At the ωB97M-V//ωB97X-D3(BJ) level, gaseous BiH2 (name: bismuth dihydride) shows a Bi 6p share of the orbital emptied by vertical ionization of 99 % and a root-mean-square radius of the orbital emptied by vertical ionization of 1.7 Å.
At the ωB97M-V//ωB97X-D3(BJ) level, gaseous Bi(vinyl) (name: vinylbismuth) shows a Bi 6p share of the orbital emptied by vertical ionization of 88 %, a C 2p share of the orbital emptied by vertical ionization of 11 % and a root-mean-square radius of the orbital emptied by vertical ionization of 1.9 Å.